- InGa4AlSb6 (space group R3): PET-OMat-S+D3(BJ) (machine-learned potential) volume 29.9 Å³ per atom
- Hf$_2$Zr$_5$CN$_6$ (space group No. 8), +2.4% biaxial strain in (001), no Poisson relaxation: PBEsol computed band gap 0.00 eV
- HfCrSb$_2$ (space group No. 164): LDA density of states within about 0.4 eV of the Fermi level 0.599 states/eV per atom, largest spin moment on one atom 2.461 μB
- TiIrCoAl (space group Pmmm): PET-OMat-S (machine-learned potential) shear modulus (Hill average) 80.03 GPa, Young's modulus (Hill average) 210.2 GPa, Poisson's ratio (Hill average) 0.313, longitudinal speed of sound in a polycrystal 5.451 km/s, transverse speed of sound in a polycrystal 2.842 km/s, elastic Debye temperature 396.1 K
- ZrSnS$_4$ (space group No. 10): PET-MAD-S 1.6+D3(BJ) (machine-learned potential) shear modulus (Hill average) 21.67 GPa, Young's modulus (Hill average) 53.99 GPa, Poisson's ratio (Hill average) 0.246
- manganous iodide (space group No. 12), uniaxially strained by +3.6% along [010]: mBJ (remark: doubtful) hole mass (harmonic mean over directions) 1.178 m_e
- CaCH2O3Cl (space group C2/m): LDA (remark: doubtful) mean electron effective mass 3.53 electron masses
- InGa2As3 (space group C2221): MACE-MPA-0 (machine-learned potential) volume 25.7 Å³ per atom
- LuAlZr$_2$O$_7$ (space group No. 74): PBEsol (remark: doubtful) hole mass (harmonic mean over directions) 1.018 m_e
- ScBN2 (space group P-6m2): rev-vdW-DF2 formation energy -0.10 eV per atom
- Ti$_4$SSe$_7$, two-dimensional (2D) nanosheet: PBE mean distance to the nearest neighbour 2.523 Å, height between the outermost atoms 3.151 Å, lattice constant a 3.524 Å, lattice constant b 12.17 Å, mean distance from the Ti site to its 6 nearest neighbours 2.547 Å
- KBaPbNbO6 (space group F-43m): PBEsol volume 14.2 Å³ per atom
- Pb$_5$Sn$_5$S$_6$Te$_4$ (space group No. 8), +2.4% biaxial strain in (100), no Poisson relaxation: PBEsol energy relative to the unstrained cell 10.01 meV/atom, mean in-plane stress, positive in tension 2.252 GPa
- ScYAl$_2$O$_6$ (space group No. 164): r²SCAN (remark: without LO-TO splitting) highest zone-center phonon frequency 836 cm⁻¹
- MoVSe$_4$ (space group No. 187): r2SCAN+rVV10 net magnetic moment 0.17 μB per atom
- Co2PdNi3 (space group P3m1): LDA computed band gap 0.00 eV